Simulation summary

1. heavily bismuth-doped Si3Ge (P-4m2) with 12.5% germanium-site substitution (1.5×10²¹ cm⁻³), neutral dopants arranged periodically in an ordered alloy, fixed undoped r2SCAN cell, without spin-orbit interaction: TASK on r2SCAN geometries (remark: the same calculation in HSE06 missed its lab check) calculated electron-induced band gap change in the pristine host (jellium model, equal carrier density) -0.044 eV
2. In2O3 (Ia-3) with F on 2.08% of the O sites (9.5×10²⁰ cm⁻³), periodic array of neutral dopants, at the undoped r2SCAN lattice, no spin-orbit coupling: HSE06 on r2SCAN geometries (remark: this method missed its lab check) calculated electron-induced band gap change in the pristine host (jellium model, equal carrier density) -0.108 eV, absorption-edge upshift ΔE (undoped host + jellium, same electron concentration n) 1.134 eV, optical mass m_opt with the donors replaced by host atoms and jellium at the same free-electron count 0.368 m_0, unscreened plasma energy Ep of the undoped host with an equal conduction-electron density on a uniform positive background 1.89 eV